Calculated properties

crystal	symmetry	system	functional	remark	result
cubic indium arsenide (InAs)	F-43m	undissociated screw dislocation, Burgers vector 1/2⟨110⟩, line along ⟨110⟩, core structure: shuffle set, in the middle of a six-membered ring, dipole array with cores 21 Å apart	LAK on r2SCAN geometries	the same calculation in r2SCAN missed its lab check; the cell has little or no gap, so it may not be converged; the lowest core is split in two, so its energy depends on the cell	E_core − E_core(lowest structure in r2SCAN) 0.016 eV/Å
tetragonal pentamolybdenum trisilicide (Mo₅Si₃)	I4/mcm	randomly distributed Mo vacancies, 6.2 defects per 100 lattice sites, i.e. 10% of the Mo sublattice, static lattice, directionally averaged	r2SCAN + Kubo-Greenwood on PBEsol geometries	not checked against measurements	residual (zero-temperature) resistivity 149 μΩ-cm; residual electrical resistivity normalized by defect concentration 24 μΩ cm per % of sites
gaseous RhOF2⁺	-	singlet, cation of: difluorooxorhodium	r2SCAN-D4//ωB97X-D3(BJ)	a ground state's spin is unsure	E(triplet) − E(singlet) 0.03 eV; electronic energy of the S = 2 state with respect to the S = 0 state 0.45 eV
substitutional defect Y_Mo in an unsupported 2H-MoTe₂ sheet one monolayer thick	-	-	dielectric-dependent range-separated hybrid r2SCAN	a charge is only barely stable	stable charge state, max. 1 e; most negative thermodynamically stable charge -2 e
the aqueous cleavage of the Si-N bond of Si(NH2)2(OH)-NHSiH3 (a cluster model of silicon nitride) by acid hydrolysis with H3O⁺	-	no further explicit waters, etchant at 1 mol/L, associative path	ωB97M-V/SMD//B3LYP-D4	this method missed its lab check; the change with temperature is unreliable; probably overstates the barrier, as another protonated group would leave first; with so few waters the separated reactants lie too high, so the etchant seems too reactive; ωB97M-V's Si-N barriers are far below those from measured etch rates	free energy of activation ΔG_act (80 °C, max. rise from reactants or any prior minimum) 124.6 kJ mol⁻¹; lg(k/s⁻¹) per bond from Eyring theory at 80 °C and c(etchant) = 1 mol/L -5.6; free energy of activation ΔG_act (160 °C, max. rise from reactants or any prior minimum) 125.5 kJ mol⁻¹; lg(k/s⁻¹) per bond from Eyring theory at 160 °C and c(etchant) = 1 mol/L -2.2
clean Ru(0001) surface	-	W atom (in F5W; bonded to 5 F, and to Ru of the surface) of the adsorbed product of the step WF6 → WF5* + F*, surface coverage 0.99 nm⁻²	PBEsol ΔSCF on r2SCAN+rVV10 geometries	its lab check passed, but had no case like this; its calibration, in a metal, may not carry over; the product may have lower forms; less sure for a transition metal in a compound	W 4f7/2 core-level binding energy (CLBE, Fermi-level reference, aligned to one measured peak) 33.51 eV
underdense amorphous InGaZnO₄ of density 5.24 g/cm³	-	O atom (bonded to 1 In and 2 Ga; 2.70 Å from the defect) at interstitial H (charge +1; as a hydroxyl; nearest metals Ga at 2.5 Å, Zn at 2.7 Å, In at 2.9 Å, Ga at 3.0 Å and In at 3.0 Å)	HSE06 on r2SCAN geometries	such values missed their lab check; a learned potential made the glass	nuclear quadrupole coupling constant C_Q of ¹⁷O 6.02 MHz
amorphous In-Ga-Zn oxide (In:Ga:Zn = 3:1:2)	-	O atom (bonded to 2 In and 2 Zn at 1.97 to 2.21 Å), defect-free, quenched sample 4	HSE06 on r2SCAN geometries	such values missed their lab check; a learned potential made the glass	nuclear quadrupole coupling constant C_Q of ¹⁷O -2.18 MHz
wurtzite-structure Al₀.₆₇Sc₀.₃₃N with 8.33% of its cation sites occupied by La	-	(0001) film, +3% epitaxial strain, one Al₂₈Sc₁₆La₄N₄₈ SQS supercell	HSE06 on r2SCAN+rVV10 geometries	this method missed its lab check	theoretical bandgap energy (counting any defect levels) 3.58 eV
SiO2	P3121	α-quartz structure, in biaxial tension in (11-20), equal strains in the plane, free along its normal	r²SCAN	past the first instability in r2SCAN	separation of the silicon–oxygen neighbours most extended by the load when biaxially strained by 26% 1.819 Å; separation of the silicon–oxygen neighbours most extended by the load when biaxially strained by 26.5% 1.866 Å
AlN(10-10), with one NH2 on each top Al and one H on each top N	-	reaction N-AlMe(OiPr)* + NH3 → N-Al(NH2)(OiPr)* + CH4 (co-reactant's ligand exchange; following N-H* + AlMe2(OiPr) → N-AlMe(OiPr)* + CH4; the grafted Al is bonded to one N and one NH2 of the surface), 0.93 nm² cell	transition-state theory on rev-vdW-DF2//r2SCAN+rVV10	r2SCAN+rVV10 missed its lab check on barriers; a lower path may exist	base-10 logarithm of the rate constant (s⁻¹) at 300 °C, with the adsorbed state as the initial state -4.4; base-10 logarithm of the rate constant (s⁻¹) at 400 °C, with the adsorbed state as the initial state -1.8
amorphous In-Ga-Zn oxide (In:Ga:Zn = 1:3:2)	-	nearest metal to an H on metal at interstitial H (charge -1)	r2SCAN ΔSCF	not checked against measurements; a learned potential made the glass; without the cell's charged background, about 0.2 eV higher per unit of positive charge; some sites include a lasting rearrangement of the glass; most sites probably have a lower form	average Ga 2p binding energy shift for 6 sites occupied by Ga, with respect to the Ga average in the defect-free film -0.31 eV; min. ΔBE(Ga 2p) (6 Ga sites, vs. mean Ga BE of the defect-free film) -0.72 eV; Ga 2p BE shift vs. the defect-free film's Ga mean (highest of 6 sites occupied by Ga) 0.09 eV; average Ga 2p BE shift for the 3 sites with 3 O and 1 H nearest neighbors (vs. the Ga mean in the defect-free film) -0.38 eV; average Ga 2p BE shift for the 3 sites with 4 O and 1 H nearest neighbors (vs. the Ga mean in the defect-free film) -0.23 eV; average In 3d binding energy shift for 4 sites occupied by In, with respect to the In average in the defect-free film -0.11 eV
cubic diamond (carbon)	-	H interstitial (Hᵢ)	r²SCAN	-	H–C nearest-neighbour bond length for charge +1 1.15 Å
an adlayer of CHC on Al/Sc-terminated Al3Sc(111)	-	1.16 nm² cell	r2SCAN+rVV10//rev-vdW-DF2	not checked against measurements; the surface itself rearranges; at best metastable in rev-vdW-DF2; lies above a mixture of thinner and denser layers in rev-vdW-DF2; may be far too high, as forms that rebuild the surface were set aside	average formation energy per adsorbate at a coverage of 7.7 nm⁻², relative to gas-phase CH₄ and H₂ 3.70 eV
adlayer of EtCp on Si-terminated IrSi(011) (axes b < a < c)	-	slab cell with a surface area of 1.57 nm²	RPBE//rev-vdW-DF2	not checked against measurements	average formation energy per adsorbate at a coverage of 5.1 nm⁻², relative to gas-phase CH₄ and H₂ 8.78 eV
monoclinic hafnium oxide	P2₁/c	Ru interstitial (Ruᵢ), charge -1, spin 1/2, about C1 symmetry, nucleus: O with 3 Hf at 2.06 to 2.14 Å, 2.83 Å from the atom with the most spin	PBEsol on HSE06 geometries	this charge is never the stable one	¹⁷O isotropic hyperfine coupling constant -12.4 MHz; oxygen-17 anisotropic hyperfine constant b, defined by A∥ = a + 2b -3.59 MHz; ¹⁷O quadrupolar coupling constant C_Q 0.89 MHz; Voronoi spin population of the atom 0.033 electrons
gaseous Nb(NtBu)H3⁻	-	doublet, anion of: (tert-butylimido)trihydridoniobium	ωB97X-D3(BJ)	-	q_Hirshfeld(Nb) 0.29 e; total Hirshfeld charge of the NC(CH₃)₃ imido fragment -0.50 e; minimum Hirshfeld atomic charge among terminal H atoms on the central Nb -0.28 e; maximum Hirshfeld charge among terminal H ligands on the Nb center -0.25 e; Hirshfeld atomic spin population of niobium 0.93; Hirshfeld fragment spin of the tert-butylimide ligand -0.01
bare Cu(111) surface	-	ordered monolayer of the phosphonic acid C12H27O3P (R-PO(OH)2 → RPO3* + H2, R = dodecyl), packing density 3.64 molecules/nm², 1 per supercell	rev-vdW-DF2	not checked against measurements	per-molecule reaction energy ΔE_r (from the uncoated surface and gaseous reactant, ΔE_r < 0 favorable) -1.19 eV; area-normalised energy of reaction between the uncoated substrate and the vapour (negative when exothermic) -4.3 eV/nm²; Φ_bare 5.07 eV
amorphous Si3N4 with 4.3 NH2 and 4.3 NH per nm²	-	etch step (*N)3Si(NH2) + HF(g) + H2O(g) → (*N)3SiF + H2O(g) + NH3(g) (HF replacing NH2, with H2O as the proton's relay), at the Si that starts bonded to N at 1.73, N at 1.73, N at 1.79 and N at 1.79 Å, whose 1.73 Å bond breaks, 1.16 nm² cell	r2SCAN+rVV10	its edge-sharing tetrahedra may be unusually reactive; one patch of a glass that a learned potential made; one site of one small amorphous model; the surface is metastable, as it has a lower form	highest occupied eigenvalue of the reacted slab, referenced to the vacuum level, with no gas-phase products present -4.91 eV; E_LUMO of the reacted slab (E_vac = 0, any gas product removed) -1.03 eV; outward surface dipole change per cell from before to after the step, with any gas-phase product removed -0.25 e Å
perovskite-type SrHfO₃ in which lanthanum replaces 1 of the strontium atoms and nitrogen replaces 1 of the oxygen atoms in 8 formula units	-	most stable of the arrangements considered, mechanically free, symmetry Pm, pseudocubic a, b, c from shortest to longest	PBEsol on r2SCAN+rVV10 geometries	not checked against measurements	site-averaged aa component of the N Born effective charge tensor -2.50 e; average Born effective charge of N along the b axis -2.85 e; mean N Born charge Z* parallel to the c axis -5.00 e
amorphous phase of In-Ga-Zn-O with 2:2:1 cation stoichiometry	-	In atom (bonded to 5 O; 3.69 Å from the defect) at interstitial H (charge +1; as a hydroxyl; nearest metals Ga at 2.4 Å, Ga at 2.4 Å, In at 2.9 Å, In at 3.1 Å and Ga at 3.1 Å)	LAK on r2SCAN geometries	such values missed their lab check, which had only other elements; a learned potential made the glass	¹¹⁵In nuclear quadrupole coupling constant (C_Q) 196 MHz
[Fe(H₂O)₆]^3+ + C₂O₄^2- = [Fe(C₂O₄)(H₂O)₄]^+ + 2 H₂O (aqueous)	-	ligand, in any protonation state: oxalate	PBE0-D3(BJ)/SMD//B3LYP-D4 with no outer waters	the same calculation in ωB97M-V/SMD missed its lab check; the method's mean absolute error on like measurements is 8.8 log units	base-10 logarithm of the binding constant K at 25 °C 26.9
gas-phase dissociative electron attachment e⁻ + MoCp(NH2) → Mo(NH2) + Cp⁻	-	-	B2GP-PLYP-D3(BJ)//ωB97X-D3(BJ)	not checked against measurements; a structure keeps a stray imaginary mode	reaction threshold energy from thermochemistry at 0 K 2.30 eV
gas-phase ion-pair formation e⁻ + SnH3(NHMe) → SnH3⁻ + NHMe⁺ (rearranged) + e⁻	-	-	CCSD(T)//ωB97X-D3(BJ)	not checked against measurements	reaction threshold energy from thermochemistry at 0 K 6.93 eV
neutral Mo atom interacting with a neutral Cs atom in vacuum	-	lowest electronic state found, relative to the separated-atom limit	scalar-relativistic LDA	not checked against measurements	two-body interaction energy at 2.4 Å separation 0.107 eV; two-body interaction energy at 2.6 Å separation -0.428 eV; two-body interaction energy at 2.8 Å separation -0.753 eV; two-body interaction energy at 3 Å separation -0.971 eV
NH₃(a) + F(a) → NH₂(a) + HF(a) step at the silicon-terminated (011) plane of PtSi (indexed with b < a < c)	-	-	RPBE//rev-vdW-DF2	the saddle is mainly another motion than the bond's breaking; the top lies below the separated reactants or products	reaction barrier referenced to the separately adsorbed reactants 1.39 eV
amorphous phase of In-Ga-Zn-O with 2:1:1 cation stoichiometry	-	In atom (bonded to 5 O; 2.15 Å from the defect) at an O vacancy (charge +2; the missing O was bonded to 2 In, 1 Ga and 1 Zn; nearest metals In at 2.1 Å, Zn at 2.4 Å, Ga at 2.4 Å, In at 2.7 Å and In at 3.5 Å)	r²SCAN	not checked against measurements; a learned potential made the glass; the structure isn't a minimum in HSE06; without the cell's charged background, about 0.2 eV higher per unit of positive charge; with the core hole its sign may differ	In 1s BE shift (initial state only) vs. mean In BE of the defect-free film 0.36 eV; defect-induced initial-state shift in the In 1s binding energy of the same atom 0.26 eV
dissociative electron attachment to gas-phase Rh(CO)(NO) producing Rh(CO)⁻ and NO	-	-	CCSD(T)//ωB97X-D3(BJ)	not checked against measurements; some of this molecule's thresholds have a large triples correction	reaction threshold energy from thermochemistry at 0 K 1.05 eV
cleavage of SiClN(CH₃)₂* into N(CH₃)₂* and SiCl* on MnP-type RhSi(011) terminated by Si (axis convention b < a < c)	-	-	harmonic transition-state theory on r2SCAN+rVV10//rev-vdW-DF2	the same calculation in rev-vdW-DF2 missed its lab check on barriers; a lower minimum than the products' lies just after the saddle	log₁₀(k_−1/s⁻¹), reverse step, per site with θ = 1 for each reacting adsorbate, T = 300 °C 12.0
amorphous phase of In-Ga-Zn-O with 3:2:1 cation stoichiometry	-	O atom (bonded to 3 In and 1 Ga; 3.89 Å from the defect) at interstitial H (charge -1; as H on metal; nearest metals In at 1.9 Å, In at 1.9 Å, Zn at 2.7 Å, In at 3.2 Å and In at 3.3 Å)	HSE06 on r2SCAN geometries	such values missed their lab check; a learned potential made the glass; usually not the lowest form at this charge	nuclear quadrupole coupling constant C_Q of ¹⁷O -1.49 MHz
Rh(CH₂CHCH₂)₃ on the (111) surface of rhodium precovered with 1.9 CH₂CHCH₂ species per nm²	-	slab cell with a surface area of 1.57 nm²	rev-vdW-DF2	-	d(C_ads–Rh_surf), shortest 2.15 Å; d(H_ads–Rh_surf), shortest 1.96 Å; longest rhodium-carbon bond length in the adsorbate 2.23 Å; longest C–C bond in the adsorbed species 1.47 Å
Si dangling bond (backed by three C) with added OH near the interface of SiO2 on the polar faces of 4H-SiC	-	0.8 Å deep in 4H-SiC, interface 1, Si-face (0001) 4H-SiC/SiO₂	HSE06	one site in one model; shallow levels aren't counted; a lower structure may be missing	charge state stable throughout the bandgap of 4H-SiC 0.00 e